hybrid DFT (HSE06) predicts that As substituting for Pb (9-fold site) in Sr5Pb3F in Fmmm (1 in 12) has a density of states within about 0.4 eV of the Fermi level of 0.432 states/eV per atom.

rSCAN predicts that Ag26Ge in Fm-3m has a density of states within about 0.4 eV of the Fermi level of 0.264 states/eV per atom.

OFR2 predicts that tin substituting for cobalt in Co2AlSi2 in P-3m1, #164 (on 1 of 12 sublattice sites) has a density of states within about 0.4 eV of the Fermi level of 0.257 states/eV per atom.

MS-PBEl gives a neutral native palladium interstitial in half-Heusler YbPdBi (supercell size: 24 atoms) (remark: doubtful) a density of states within about 0.4 eV of the Fermi level of 0.606 states/eV per atom.